DFT results

- C8H16Cl2CuHg2N8 (#2): r²SCAN+rVV10 effective density of states in the valence band at 300 K 6.5e+20 per cm³, spacing between the uppermost valence band and the next one of like spin 1.24 eV, absolute VBM↑–VBM↓ separation 1.05 eV
- Rb2KRuF6 (#12): DFT-r2SCAN effective density of states in the valence band at 300 K 3.1e+21 per cm³, spacing between the uppermost valence band and the next one of like spin 0.00 eV, absolute VBM↑–VBM↓ separation 0.38 eV
- K2MnU3O11 (#167): r²SCAN+U effective density of states in the valence band at 300 K 1.6e+20 per cm³, spacing between the uppermost valence band and the next one of like spin 0.00 eV, absolute VBM↑–VBM↓ separation 0.45 eV
- V2(PO4)3 (#14): r²SCAN+U effective density of states in the valence band at 300 K 1e+20 per cm³, spacing between the uppermost valence band and the next one of like spin 0.00 eV, absolute VBM↑–VBM↓ separation 1.07 eV
- CoHC5O4 (#12): DFT-r2SCAN effective density of states in the valence band at 300 K 2.2e+20 per cm³, spacing between the uppermost valence band and the next one of like spin 0.02 eV, absolute VBM↑–VBM↓ separation 0.86 eV
- BaPtPuO6 (#163): DFT-r2SCAN effective density of states in the valence band at 300 K 1.6e+20 per cm³, spacing between the uppermost valence band and the next one of like spin 0.00 eV, absolute VBM↑–VBM↓ separation 0.23 eV
- GaSiSe (#166): r²SCAN+rVV10 effective density of states in the valence band at 300 K 1e+19 per cm³, ΔE(VB1–VB2) 0.52 eV
- MgV4S8 (#216): DFT-r2SCAN effective density of states in the valence band at 300 K 1.1e+21 per cm³, spacing between the uppermost valence band and the next one of like spin 0.00 eV, absolute VBM↑–VBM↓ separation 0.18 eV
- KCeNiS3 (#63): DFT-r2SCAN effective density of states in the valence band at 300 K 2.7e+20 per cm³, spacing between the uppermost valence band and the next one of like spin 0.00 eV, absolute VBM↑–VBM↓ separation 0.42 eV
- Ca2Cu(PO4)2 (#2): DFT-r2SCAN effective density of states in the valence band at 300 K 5.9e+20 per cm³, spacing between the uppermost valence band and the next one of like spin 0.68 eV, absolute VBM↑–VBM↓ separation 0.43 eV
- Cs2CoNbS4 (#2): r²SCAN+rVV10 effective density of states in the valence band at 300 K 2.2e+20 per cm³, spacing between the uppermost valence band and the next one of like spin 0.01 eV, absolute VBM↑–VBM↓ separation 0.76 eV
- Ba2TaO5 (#62): DFT-r2SCAN effective density of states in the valence band at 300 K 1.8e+20 per cm³, spacing between the uppermost valence band and the next one of like spin 0.00 eV, absolute VBM↑–VBM↓ separation 0.14 eV
- LiCuPu2O2Se2 (P-4m2): DFT-r2SCAN effective density of states in the valence band at 300 K 4.6e+20 per cm³, spacing between the uppermost valence band and the next one of like spin 0.00 eV, absolute VBM↑–VBM↓ separation 1.01 eV
- RuAs3O9 (P-1): DFT-r2SCAN effective density of states in the valence band at 300 K 4.5e+20 per cm³, spacing between the uppermost valence band and the next one of like spin 0.26 eV, absolute VBM↑–VBM↓ separation 0.04 eV
- Rb2NpSi3O9 (#176): DFT-r2SCAN effective density of states in the valence band at 300 K 1.5e+21 per cm³, spacing between the uppermost valence band and the next one of like spin 0.00 eV, absolute VBM↑–VBM↓ separation 2.10 eV
- NiAsO4 (#109): r²SCAN+U effective density of states in the valence band at 300 K 1.3e+20 per cm³, spacing between the uppermost valence band and the next one of like spin 0.36 eV, absolute VBM↑–VBM↓ separation 0.42 eV
- Fr2NaGdBr6 (#225): r²SCAN+rVV10 effective density of states in the valence band at 300 K 4.7e+20 per cm³, spacing between the uppermost valence band and the next one of like spin 0.00 eV, absolute VBM↑–VBM↓ separation 0.00 eV
- AgS2O6F2 (P21/c): DFT-r2SCAN effective density of states in the valence band at 300 K 1.1e+20 per cm³, spacing between the uppermost valence band and the next one of like spin 0.05 eV, absolute VBM↑–VBM↓ separation 0.29 eV
- SrMg30CoO32 (P4/mmm): r²SCAN+U effective density of states in the valence band at 300 K 1.9e+20 per cm³, spacing between the uppermost valence band and the next one of like spin 0.82 eV, absolute VBM↑–VBM↓ separation 0.33 eV
- Pu2NBr3 (#12): r²SCAN+rVV10 effective density of states in the valence band at 300 K 2.8e+20 per cm³, spacing between the uppermost valence band and the next one of like spin 0.01 eV, absolute VBM↑–VBM↓ separation 2.10 eV
- Fr2AmBr4 (#139): r²SCAN+rVV10 effective density of states in the valence band at 300 K 2.1e+20 per cm³, spacing between the uppermost valence band and the next one of like spin 0.00 eV
- Tl2CeYS4 (#10): r²SCAN+rVV10 effective density of states in the valence band at 300 K 1e+21 per cm³, spacing between the uppermost valence band and the next one of like spin 0.99 eV, absolute VBM↑–VBM↓ separation 1.02 eV
- Tl3PuF7 (#8): DFT-r2SCAN effective density of states in the valence band at 300 K 8e+20 per cm³, spacing between the uppermost valence band and the next one of like spin 0.01 eV, absolute VBM↑–VBM↓ separation 0.65 eV
- Ba3ScAl2O8 (#12): DFT-r2SCAN effective density of states in the valence band at 300 K 3.1e+20 per cm³, spacing between the uppermost valence band and the next one of like spin 0.00 eV, absolute VBM↑–VBM↓ separation 0.02 eV
- Sr2HoMoO6 (#14): r²SCAN+U effective density of states in the valence band at 300 K 2.3e+20 per cm³, spacing between the uppermost valence band and the next one of like spin 0.00 eV, absolute VBM↑–VBM↓ separation 1.82 eV
- Li2MgCrF6 (#1): r²SCAN+U effective density of states in the valence band at 300 K 1.5e+21 per cm³, spacing between the uppermost valence band and the next one of like spin 0.98 eV
- LiLaAmSbO6 (#2): DFT-r2SCAN effective density of states in the valence band at 300 K 1e+21 per cm³, spacing between the uppermost valence band and the next one of like spin 0.01 eV, absolute VBM↑–VBM↓ separation 1.86 eV
- C24H38N4NiO4P2S4 (#2): r²SCAN+rVV10 effective density of states in the valence band at 300 K 3.6e+20 per cm³, spacing between the uppermost valence band and the next one of like spin 0.38 eV, absolute VBM↑–VBM↓ separation 0.60 eV
- Na3Cr2MoO6 (#12): r²SCAN+U effective density of states in the valence band at 300 K 8.8e+19 per cm³, spacing between the uppermost valence band and the next one of like spin 0.13 eV, absolute VBM↑–VBM↓ separation 0.42 eV
- C6H6CuN8O4 (P21/c): r²SCAN+rVV10 effective density of states in the valence band at 300 K 1.8e+21 per cm³, spacing between the uppermost valence band and the next one of like spin 0.00 eV, absolute VBM↑–VBM↓ separation 0.55 eV
- SrNi2F8 (#5): r²SCAN+U effective density of states in the valence band at 300 K 9.8e+19 per cm³, spacing between the uppermost valence band and the next one of like spin 0.51 eV, absolute VBM↑–VBM↓ separation 0.43 eV
- K2Cu(SO4)2·6H2O (P21/c): DFT-r2SCAN effective density of states in the valence band at 300 K 1.1e+21 per cm³, spacing between the uppermost valence band and the next one of like spin 0.00 eV, absolute VBM↑–VBM↓ separation 0.65 eV